ordered Ca2Ge0.5Si0.5 (Cmmm, #65), (010) surface plane / r²SCAN / surface energy: 0.57 J/m²
Bi2CdYBaLi5Sb2 (P3m1, #156), (11-20) surface plane / r²SCAN / surface energy: 0.58 J/m²
V3LiB8 (P6/mmm, #191), spin-orbit: if heavy / r²SCAN / logarithmic mean energy of the phonons that couple in r2SCAN, with any correction for spin-orbit coupling: 44.5 meV / product of λ and the phonons' mean square energy in r2SCAN, with any correction for spin-orbit coupling: 903 meV²
AlIn3LiGeSb3 (Pmn21, #31) / r²SCAN / volume: 28.8 Å³ per atom
CoGe (P-62m), spin-orbit: if heavy / r²SCAN / phonon-limited resistivity at 300 K along the best direction: 2.33 μΩ cm / ratio of the highest to the lowest resistivity by direction: 23.07 / phonon-limited resistivity at 77 K by Ziman's formula in r2SCAN, with any correction for spin-orbit coupling: 0.90 μΩ cm / rise of the phonon-limited resistivity with temperature at 300 K in r2SCAN, with any correction for spin-orbit coupling: 0.371 % per K / Drude lifetime of the electrons at 300 K in r2SCAN, with any correction for spin-orbit coupling: 30.2 fs / plasma energy in r2SCAN, with any correction for spin-orbit coupling: 5.01 eV
BeP2 (I41/amd, #141) / r²SCAN+rVV10 / density: 2.52 g/cm³ / cohesive energy: 4.00 eV/atom / states at Fermi level: 0.01 per eV per atom; vs measured: BeP2 (phase not stated): density = 2.49 g/cm³
ZnMn2WN4 (I-42m) / HSE / magnetic moment: 0.00 μB per atom
KSi2 (P-3m1) / optB86b-vdW / density: 2.09 g/cm³ / energy above competing phases: 72 meV/atom / states at Fermi level: 0.37 per eV per atom
GaTlLiSbO6 (R3, #146) / HSE / calculated band gap: 2.59 eV
ZnIn2O2F4 (P42/mnm) / r²SCAN+rVV10 / electrons' distance to the next band at their edge: 2.68 eV / holes' least distance to the next band, among the states near their edge: 0.00 eV / hole mass in the lightest direction: 2.00 mₑ / distance from the holes' edge to the other spin's: 0.00 eV / holes' distance to the next band at their edge: 0.00 eV
Ga2Be3Fe6Si5 (P4/mmm, #123) / GGA-PBEsol / bulk modulus: 200 GPa
YMgAl (P63/mmc), (10-14) surface / GGA-PBEsol / work function: 3.69 eV
ZrNaSb (P4/nmm, #129) / r²SCAN / volume: 27.4 Å³ per atom
Ti2DyLaO5S2 (I4mm, #107) / r²SCANh (remark: 4f levels left out) / calculated band gap: 1.75 eV
Cd3SiP2S2 (P-4m2, #115) / TASK / calculated excess of the least direct gap over the band gap in TASK: 0.05 eV
KCo2Al8Si (Cmmm) / r²SCAN / magnetic moment: 0.00 μB per atom